Calculations on heavily Ge-doped InN (P6₃mc) at a doping level of 4.5×10²⁰ cm⁻³ (1.39% of In replaced) (neutral dopants arranged periodically, fixed undoped r2SCAN cell, without spin-orbit interaction) with TASK on r2SCAN geometries (remark: not checked against measurements) yield an energy shift of the top of the valence band on doping, with the cores of the host atoms lined up of -0.024 eV, a spectral weight retained by the valence band edge of 98 %, an atom-projected weight of Ge at the valence band edge EV of 0.1 %, a change in CBM energy due to doping, with the host atom cores as reference of -0.051 eV, a remaining spectral weight at the bottom of the conduction band of 99 % and a Ge contribution to the conduction band minimum of 0.7 %.
With TASK on r2SCAN geometries, we obtain for InSb (space group F-43m) doped with 9.0×10²⁰ cm⁻³ N occupying 6.25% of the Sb sublattice (without spin-orbit coupling, r2SCAN+rVV10 cell size and shape kept as before doping, periodically spaced neutral dopants) (remark: not checked against measurements; the doped cell's gap is inverted; the doped cell is a semimetal) an energy shift of the top of the valence band on doping, with the cores of the host atoms lined up of -0.091 eV, a spectral weight retained by the valence band edge of 86 %, an atom-projected weight of N at the valence band edge EV of 2.1 %, a change in CBM energy due to doping, with the host atom cores as reference of -0.846 eV, a remaining spectral weight at the bottom of the conduction band of 69 % and a N contribution to the conduction band minimum of 5.1 %.
With r2SCAN meta-GGA, we obtain for crystalline GaAlAs₂ (P-4m2) with 6.8×10²⁰ cm⁻³ of Si impurities at 6.25% Al-site occupancy (neutral dopants arranged periodically in an ordered alloy, fixed undoped r2SCAN cell, without spin-orbit interaction) (remark: not checked against measurements) an energy shift of the top of the valence band on doping, with the cores of the host atoms lined up of -0.043 eV, a spectral weight retained by the valence band edge of 99 %, an atom-projected weight of Si at the valence band edge EV of 0.4 %, a change in CBM energy due to doping, with the host atom cores as reference of -0.058 eV, a remaining spectral weight at the bottom of the conduction band of 96 % and a Si contribution to the conduction band minimum of 1.3 %.
Calculations on Si₃Ge (P-4m2) at a substitutional Tl doping level of 1.5×10²¹/cm³ (12.5% of Ge positions) (neutral dopants arranged periodically in an ordered alloy, fixed undoped r2SCAN cell, without spin-orbit interaction) with TASK on r2SCAN geometries (remark: not checked against measurements) yield an energy shift of the top of the valence band on doping, with the cores of the host atoms lined up of 0.371 eV, a spectral weight retained by the valence band edge of 83 %, an atom-projected weight of Tl at the valence band edge EV of 11 %, a change in CBM energy due to doping, with the host atom cores as reference of 0.051 eV, a remaining spectral weight at the bottom of the conduction band of 95 % and a Tl contribution to the conduction band minimum of 7.0 %.
Calculations on GaP (F-43m) with Si on 6.25% of the P sites (1.5×10²¹ cm⁻³) (periodic array of neutral dopants, at the undoped r2SCAN lattice, no spin-orbit coupling) with r2SCAN meta-GGA (remark: not checked against measurements) yield an energy shift of the top of the valence band on doping, with the cores of the host atoms lined up of 0.267 eV, a spectral weight retained by the valence band edge of 89 %, an atom-projected weight of Si at the valence band edge EV of 8.1 %, a change in CBM energy due to doping, with the host atom cores as reference of 0.077 eV, a remaining spectral weight at the bottom of the conduction band of 99 % and a Si contribution to the conduction band minimum of 1.3 %.
Calculations on InAlP2 (P-4m2) with Si on 6.25% of the P sites (1.4×10²¹ cm⁻³) (ordered alloy, periodic array of neutral dopants, at the undoped r2SCAN lattice, no spin-orbit coupling) with r2SCAN meta-GGA (remark: not checked against measurements) yield an energy shift of the top of the valence band on doping, with the cores of the host atoms lined up of 0.291 eV, a spectral weight retained by the valence band edge of 79 %, an atom-projected weight of Si at the valence band edge EV of 12 %, a change in CBM energy due to doping, with the host atom cores as reference of 0.063 eV, a remaining spectral weight at the bottom of the conduction band of 99 % and a Si contribution to the conduction band minimum of 1.2 %.
With TASK on r2SCAN geometries, we obtain for carbon-doped cubic BN (space group F-43m), 1.56% B-site substitution, 1.3×10²¹ cm⁻³ (ordered doping, neutral 3m-symmetry centers, lattice parameters constrained to undoped r2SCAN values, excluding spin-orbit coupling) (remark: not checked against measurements) an energy shift of the top of the valence band on doping, with the cores of the host atoms lined up of 0.051 eV, a spectral weight retained by the valence band edge of 86 %, an atom-projected weight of C at the valence band edge EV of 0.5 %, a VBM exchange splitting ΔEex (minority − majority) of 0.041 eV, a change in CBM energy due to doping, with the host atom cores as reference of -0.003 eV and a remaining spectral weight at the bottom of the conduction band of 92 %.
With r2SCAN meta-GGA, we obtain for 7.6×10²⁰ cm⁻³ Tl-doped SiC (polytype 3C, F-43m, C-site dopant fraction 1.56%) (neutral dopants arranged periodically, fixed undoped r2SCAN cell, without spin-orbit interaction) (remark: not checked against measurements; its carriers are neither clearly free nor bound) an energy shift of the top of the valence band on doping, with the cores of the host atoms lined up of -0.112 eV, a spectral weight retained by the valence band edge of 88 %, an atom-projected weight of Tl at the valence band edge EV of 0.6 %, a VBM exchange splitting ΔEex (minority − majority) of 0.008 eV, a change in CBM energy due to doping, with the host atom cores as reference of -0.002 eV and a remaining spectral weight at the bottom of the conduction band of 96 %.